Simulation summary

Within r²SCAN-D4/SMD//B3LYP-D4, HF2⁻ attack on a Ge(OH)3-OGe(OH)3 cluster representing GeO2 with Ge–O bond rupture in aqueous medium (no further explicit waters, etchant at 1 mol/L, associative path) (remark: this method missed its lab check; the vibrations don't confirm a saddle; with so few waters the barrier may be far off) is found to have a Gibbs free energy of activation ΔG‡ at 25 °C for the greatest climb from the reactants or any previously reached minimum of 33.2 kJ mol⁻¹ and a log10 of the Eyring rate constant per bond (s⁻¹) at 25 °C and 1 M etchant of 7.0.